Calculated properties

ferroelectric orthorhombic HfO<sub>2</sub>, vacancy on the hafnium sublattice, charge -1, spin 1/2, about C1 symmetry, nucleus: O with 1 O at 1.32 Å and 2 Hf at 2.26 to 2.39 Å, 1.32 Å from the atom with the most spin | DD-PBE0 on HSE06 geometries (remark: the state is in doubt; the electron may be partly the host's own) | isotropic ¹⁷O hyperfine coupling a: -35.7 MHz | axial ¹⁷O hyperfine coupling b (A∥ = a + 2b): -58.9 MHz | quadrupole coupling eQVzz/h of ¹⁷O: -14.3 MHz | net spin on the atom (in its Voronoi cell): 0.328 electrons
α-quartz SiO2 in P3221, interstitial H next to interstitial O, charge 0, spin 1/2, about C1 symmetry, nucleus: O with 2 Si at 1.64 to 1.68 Å, 2.08 Å from the atom with the most spin | DD-PBE0 on HSE06 geometries | isotropic ¹⁷O hyperfine coupling a: -38.2 MHz | axial ¹⁷O hyperfine coupling b (A∥ = a + 2b): -40.0 MHz | quadrupole coupling eQVzz/h of ¹⁷O: 4.12 MHz | net spin on the atom (in its Voronoi cell): 0.214 electrons